Compound & Symmetry & System & Functional & Remark & Result \\
\hline
Ge(SeO$_3$)$_2$ & Pa$\bar{3}$, No. 205 & oxygen vacancy (V$_{\mathrm{O}}$) & DD-RSH-CAM & - & (-2/-1) double acceptor level above the valence band 5.96 eV; (-2/-1) double acceptor level below the conduction band 0.99 eV \\
Ca3Cu2Zn2As4 & P-3m1 & Cu on Zn's site, in the growth that favours it most & r²SCAN with HSE06 band edges & Its formation energy is below zero at every Fermi level, so either the crystal takes up this defect in bulk, or a competing phase that would limit it isn't listed & formation energy with the Fermi level at midgap -0.59 eV \\
CuAu-ordered copper indium diselenide (100) surface & - & a half layer of InSe termination above CuSe & r²SCAN+rVV10 & - & displacement of surface indium atoms away from the middle of the slab -0.97 Å; displacement of surface selenium atoms away from the middle of the slab 0.43 Å \\
9R-BaRuO3 & R-3m & O migration by the vacancy mechanism, path: the easiest & r²SCAN on a learned potential's paths & - & E$_m$ 1.58 eV \\
cubic lanthanum titanium trioxide (211) surface & Pm$\bar{3}$m, No. 221 & a half layer of O termination above LaTiO & r²SCAN & - & mean in-plane tensile surface stress 1.3 N/m \\
silver selenate (001) surface & Fddd, No. 70 & 2 O termination above Ag$_2$Se, from the bulk band edges & HSE & - & EA 5.35 eV \\
HfS3 & P21/m & F on S's site, site 2e at 0.74 0.25 0.45 & DD-RSH-CAM & further charges may be stable & (0/+1) donor level above the valence band 2.15 eV; (0/+1) donor level below the conduction band 0.10 eV \\
marcasite-type ruthenium ditelluride & Pnnm, No. 58 & fluorine atom occupying a tellurium lattice site (F$_{\mathrm{Te}}$) & r²SCAN with HSE06 band edges & - & zero-phonon line for electron capture in charge state 0 0.69 eV; structural relaxation energy after a defect of charge 0 captures an electron 0.23 eV; average phonon energy for electron capture in charge state 0 18 meV; lower bound on the Huang–Rhys factor S for electron capture in charge state 0 13.0; classical barrier for nonradiative electron capture in the 0 charge state 0.22 eV; E$_{em}$ (radiative e⁻ capture, initial charge 0) 0.46 eV \\
Co$_2$IrO$_6$ (110) surface & P4$_2$/mnm, No. 136 & O (out of 3 O) termination above 2 O (out of 3 O) and Co$_4$Ir$_2$O$_6$ & r²SCAN+U & - & γ$_{surf}$ 1.54 J/m2 \\
InGdO$_3$ & Ia$\bar{3}$, No. 206 & disordered solid solution & r²SCAN & - & mean abs. μ$_{spin}$ in Gd spheres 6.84 Bohr magnetons \\
Co5Al3 & Cmmm & (110) surface, ending in half a plane of CoAl over CoAl and 2 Co & r²SCAN & - & electron work function 4.51 eV \\
Al4Sb3As & P-43m & (100) surface, ending in half a plane of Sb over 2 Al & r²SCAN+rVV10 & - & displacement of surface antimony atoms away from the middle of the slab 0.08 Å \\
MnPSe3 & R-3 & (10-11) surface, ending in P over Se & r²SCAN+rVV10 & - & magnetic moment within the atomic spheres of the uppermost Mn atoms 3.70 Bohr magnetons \\
HgBeSe$_2$ & I$\bar{4}$2d, No. 122 & native selenium interstitial (Se$_{\mathrm{i}}$), at the allowed chemical potentials that minimize its formation energy & r²SCAN with HSE06 band edges & - & defect formation energy at the valence band maximum (q = +4) 1.94 eV; defect formation energy at the valence band maximum (q = +3) 1.83 eV; defect formation energy at the valence band maximum (q = +2) 1.23 eV; defect formation energy at the valence band maximum (q = +1) 1.64 eV; defect formation energy at the valence band maximum (q = 0) 2.29 eV; defect formation energy at the valence band maximum (q = -1) 4.76 eV \\
barium hexaboride (111) surface & Pm$\bar{3}$m, No. 221 & 3 B termination above Ba & r²SCAN & - & γ$_{surf}$ 1.95 J/m2 \\
stibnite antimony trisulfide & - & tin atom occupying an antimony lattice site (Sn$_{\mathrm{Sb}}$), Wyckoff position 4c at (0.35, 0.25, 0.96), growth conditions giving the defect its lowest formation energy & r²SCAN+rVV10 with HSE06 band edges & further charges may be stable & formation energy with the Fermi level at midgap 0.33 eV \\